{"formula": "LiNH2O3", "sg": "#14", "case": "2D sheet, 1 ML", "xc": "HSE06@PBE", "electron affinity [eV]": 3.03}
{"formula": "ordered AlP0.75As0.25", "sg": "#8", "case": "neutral P vacancy (VP) (site 3 of 3), supercell size: 32 atoms, reference: pure elements", "xc": "PBEsol", "formation energy [eV]": 4.03}
{"formula": "rutile VO2", "sg": "#136", "case": "(001) surface plane, film thickness 5.7 Å", "xc": "rev-vdW-DF2", "density of states within about 0.2 eV of the Fermi level [states/eV per atom]": 0.510, "spin polarisation near the Fermi level [%]": 96.53, "largest spin moment on one atom [μB]": 1.121}
{"formula": "Ga2S2Te", "sg": "I41md", "xc": "PBEsol", "calculated widest gap near the Fermi level [eV]": 1.982, "calculated gap between filled and empty levels [eV]": 1.982}
{"formula": "HfTiSi3Ge", "sg": "Cm", "case": "Mg substituting for Ti (site 1 of 2), 1 in 4", "xc": "r2SCAN", "density of states within about 0.4 eV of the Fermi level [states/eV per atom]": 0.224}
{"formula": "Na2Nb4O11", "sg": "#12", "case": "Cu on the Na site (CuNa), 1 out of 4", "xc": "MACE-MPA-0 (machine-learned potential)", "substitution energy [eV]": 3.28}
{"formula": "CoPd3Ge2Si2", "sg": "Pm", "xc": "LAK", "density of states within about 0.4 eV of the Fermi level [states/eV per atom]": 0.286}
{"formula": "IrCoAl2", "sg": "#123", "xc": "r2SCAN+rVV10", "density of states within about 0.4 eV of the Fermi level [states/eV per atom]": 0.227, "spin polarisation near the Fermi level [%]": 38.98, "largest spin moment on one atom [μB]": 0.616}